Calculated properties

Cr on Si's site in 3C-SiC [F-43m] (neutral, 2 unpaired electrons) was studied in HSE (remark: from a small supercell, whose images affect the defect strongly), where its shortest Cr–C distance around Cr (×4) equals 1.94 Å and its stretching force constant between chromium and each of its 4 nearest carbon atoms equals 10.6 eV/Å².